Gd3BiO3 in #12 by Boltzmann equation in r2SCAN → wave-like tunneling fraction of the lattice thermal conductivity at 300 K from the Boltzmann transport equation with r2SCAN 8.07 %, average relative linewidth ⟨Γ/ω⟩ at 300 K from the r2SCAN phonon Boltzmann equation 3.19 %
β-PrZnPO by Boltzmann equation in r2SCAN → wave-like tunneling fraction of the lattice thermal conductivity at 300 K from the Boltzmann transport equation with r2SCAN 1.00 %, max-to-min anisotropy ratio of the phonon thermal conductivity at 300 K from r²SCAN BTE calculations 1.81, smallest eigenvalue of the κL tensor at 300 K (r2SCAN-BTE) 6.37 W m-1 K-1, average relative linewidth ⟨Γ/ω⟩ at 300 K from the r2SCAN phonon Boltzmann equation 1.80 %, average κL at 300 K (BTE, r2SCAN) 9.79 W m-1 K-1, lattice thermal conductivity κL at 300 K with 20 nm grains (r2SCAN) 2.80 W m-1 K-1